CaCdLaAg (space group P4mm) by DFT-PBEsol -> Debye temperature Θ_D from the average sound velocity 197.6 K
Hf3CP2 (space group Immm) by DFT-PBEsol -> Debye temperature Θ_D from the average sound velocity 406.7 K